First-principles data

When the (10-10) surface of Ca3AuIn3Ge2 (P-62m) (6.3 Å film) is calculated with DFT-r2SCAN, the mean distance to the closest neighbouring atom is 2.885 Å, the film thickness (nucleus to nucleus) is 5.285 Å and the min. internuclear distance is 2.762 Å.
We ran DFT-PBEsol on the (101) surface of CaLaCo4As4 (P4/mmm) (7.4 Å film) and found that its mean distance to the closest neighbouring atom is 2.397 Å, its film thickness (nucleus to nucleus) is 6.443 Å and its min. internuclear distance is 2.212 Å.
When the (110) surface of Ti3Ru2 (P4/mmm) (4.3 Å film) is calculated with DFT-r2SCAN, the mean distance to the closest neighbouring atom is 2.479 Å, the film thickness (nucleus to nucleus) is 2.127 Å and the min. internuclear distance is 2.407 Å.
When Zn$_{4}$ZrHf(100) (Immm) (6.4 Å thick) is calculated with DFT-r2SCAN, the mean distance to the closest neighbouring atom is 2.639 Å, the film thickness (nucleus to nucleus) is 4.452 Å and the min. internuclear distance is 2.517 Å.
When the (11-20) surface of Cr2MoVN4 (P-6m2) (5.5 Å film) is calculated with DFT-r2SCAN, the mean distance to the closest neighbouring atom is 1.911 Å, the film thickness (nucleus to nucleus) is 4.230 Å and the min. internuclear distance is 1.859 Å.
We ran DFT-r2SCAN on AlMnV$_{4}$(110) (P4/mmm) (8.4 Å thick) and found that its mean distance to the closest neighbouring atom is 2.417 Å, its film thickness (nucleus to nucleus) is 7.089 Å and its min. internuclear distance is 2.314 Å.
We ran DFT-r2SCAN on the (10-10) surface of Li2NbF6 (P-31m) (12.8 Å film) and found that its mean distance to the closest neighbouring atom is 1.949 Å, its film thickness (nucleus to nucleus) is 11.25 Å and its min. internuclear distance is 1.852 Å.
We ran DFT-r2SCAN on GaZnTi(11$\bar{2}$0) (P6$_{3}$/mmc) (4.2 Å thick) and found that its mean distance to the closest neighbouring atom is 2.700 Å, its film thickness (nucleus to nucleus) is 2.627 Å and its min. internuclear distance is 2.693 Å.
We ran DFT-r2SCAN on CuSrAs(11$\bar{2}$0) (P$\bar{6}$m2) (6.2 Å thick) and found that its mean distance to the closest neighbouring atom is 2.570 Å, its film thickness (nucleus to nucleus) is 4.364 Å and its min. internuclear distance is 2.313 Å.
We ran DFT-r2SCAN on the (010) surface of NbWPd2Si2 (P21/m) (3.7 Å film) and found that its mean distance to the closest neighbouring atom is 2.484 Å, its film thickness (nucleus to nucleus) is 2.570 Å and its min. internuclear distance is 2.424 Å.
We ran DFT-r2SCAN on the (100) surface of Zr2TaSi2 (P4/mbm) (6.8 Å film) and found that its mean distance to the closest neighbouring atom is 2.599 Å, its film thickness (nucleus to nucleus) is 5.591 Å and its min. internuclear distance is 2.444 Å.
We ran DFT-r2SCAN on CuPt$_{2}$(001) (Cmcm) (3.9 Å thick) and found that its mean distance to the closest neighbouring atom is 2.607 Å, its film thickness (nucleus to nucleus) is 1.908 Å and its min. internuclear distance is 2.596 Å.
When a (110)-oriented film of InCuRhZr (ca. 9 Å thick, outermost copper exchanged for silver) is calculated with DFT-PBEsol, the mean distance to the closest neighbouring atom is 2.688 Å, the vertical height h between the lowest and highest atoms is 7.186 Å and the nearest-neighbor distance between a substituted site and the rest of the film is 2.778 Å.
When CrCsSe$_{2}$(11$\bar{2}$0) (R$\bar{3}$m) (9.6 Å thick) is calculated with DFT-r2SCAN, the mean distance to the closest neighbouring atom is 2.751 Å, the film thickness (nucleus to nucleus) is 9.325 Å and the min. internuclear distance is 2.408 Å.
When MnGe$_{2}$(100) (I4/mcm) (11.7 Å thick) is calculated with DFT-r2SCAN, the mean distance to the closest neighbouring atom is 2.542 Å, the film thickness (nucleus to nucleus) is 11.21 Å and the min. internuclear distance is 2.502 Å.
When Ag$_{3}$BaSb$_{2}$(110) (C2/m) (13.2 Å thick) is calculated with DFT-r2SCAN, the mean distance to the closest neighbouring atom is 2.896 Å, the film thickness (nucleus to nucleus) is 12.12 Å and the min. internuclear distance is 2.658 Å.
When MgCa$_{5}$S$_{6}$(010) (C2/m) (11.8 Å thick) is calculated with DFT-HSE06, the mean distance to the closest neighbouring atom is 2.694 Å, the film thickness (nucleus to nucleus) is 9.882 Å and the min. internuclear distance is 2.552 Å.
We ran DFT-r2SCAN on PdPt$_{4}$Ti$_{5}$(110) (P4/mmm) (7.9 Å thick) and found that its mean distance to the closest neighbouring atom is 2.650 Å, its film thickness (nucleus to nucleus) is 6.372 Å and its min. internuclear distance is 2.578 Å.
When a (110) film of TiTe4 (about 14 Å thick, with S for the outermost Te) is calculated with DFT-PBEsol, the mean distance to the closest neighbouring atom is 2.670 Å, the vertical height h between the lowest and highest atoms is 12.36 Å and the nearest-neighbor distance between a substituted site and the rest of the film is 2.382 Å.
When Pt$_{3}$GeBi$_{5}$(10$\bar{1}$0) (P31m) (22.7 Å thick) is calculated with DFT-r2SCAN, the mean distance to the closest neighbouring atom is 2.634 Å, the film thickness (nucleus to nucleus) is 21.20 Å and the min. internuclear distance is 2.423 Å.
When AuRbTe(11$\bar{2}$0) (P6$_{3}$/mmc) (7.0 Å thick) is calculated with DFT-r2SCAN, the mean distance to the closest neighbouring atom is 2.943 Å, the film thickness (nucleus to nucleus) is 5.157 Å and the min. internuclear distance is 2.613 Å.
We ran DFT-r2SCAN on Zn$_{3}$NiPt(001) (C2/c) (4.3 Å thick) and found that its mean distance to the closest neighbouring atom is 2.517 Å, its film thickness (nucleus to nucleus) is 2.600 Å and its min. internuclear distance is 2.480 Å.
When Ga$_{3}$NPAs(010) (Imm2) (7.4 Å thick) is calculated with DFT-HSE06, the mean distance to the closest neighbouring atom is 2.145 Å, the film thickness (nucleus to nucleus) is 6.237 Å and the min. internuclear distance is 1.914 Å.
We ran DFT-r2SCAN on ZnRu$_{2}$W(110) (P4/mmm) (8.6 Å thick) and found that its mean distance to the closest neighbouring atom is 2.561 Å, its film thickness (nucleus to nucleus) is 7.021 Å and its min. internuclear distance is 2.492 Å.
When GaRb$_{4}$I$_{5}$(110) (I4) (15.9 Å thick) is calculated with DFT-HSE06, the mean distance to the closest neighbouring atom is 3.451 Å, the film thickness (nucleus to nucleus) is 14.43 Å and the min. internuclear distance is 3.123 Å.
When a freestanding sheet of Mo$_{2}$Se$_{3}$Te (P2/m) (number of layers: 1) is calculated with HSE06+D3, the mean distance to the closest neighbouring atom is 2.538 Å, the vertical height h between the lowest and highest atoms is 3.519 Å, the lattice constant a is 3.320 Å and the cell length b is 5.739 Å.
When the (001) surface of CrNi4 (I4/m) (5.2 Å film) is calculated with DFT-r2SCAN, the mean distance to the closest neighbouring atom is 2.416 Å, the film thickness (nucleus to nucleus) is 3.958 Å and the min. internuclear distance is 2.386 Å.
We ran DFT-r2SCAN on Nb$_{2}$HfGe(001) (Cmcm) (8.1 Å thick) and found that its mean distance to the closest neighbouring atom is 2.714 Å, its film thickness (nucleus to nucleus) is 6.228 Å and its min. internuclear distance is 2.694 Å.
We ran DFT-HSE06 on ZnCd$_{4}$S$_{4}$Te(010) (Imm2) (8.3 Å thick) and found that its mean distance to the closest neighbouring atom is 2.473 Å, its film thickness (nucleus to nucleus) is 7.032 Å and its min. internuclear distance is 2.306 Å.
When the (11-20) surface of Pt2AgCu4 (R3m) (4.0 Å film) is calculated with DFT-r2SCAN, the mean distance to the closest neighbouring atom is 2.502 Å, the film thickness (nucleus to nucleus) is 2.956 Å and the min. internuclear distance is 2.360 Å.
When Bi$_{2}$ZnSc$_{6}$(10$\bar{1}$0) (P$\bar{6}$2m) (6.7 Å thick) is calculated with DFT-r2SCAN, the mean distance to the closest neighbouring atom is 2.881 Å, the film thickness (nucleus to nucleus) is 4.644 Å and the min. internuclear distance is 2.728 Å.
We ran DFT-PBEsol on the (001) surface of BiTeS (C2/m) (16.9 Å film) and found that its mean distance to the closest neighbouring atom is 2.630 Å, its film thickness (nucleus to nucleus) is 14.12 Å and its min. internuclear distance is 2.538 Å.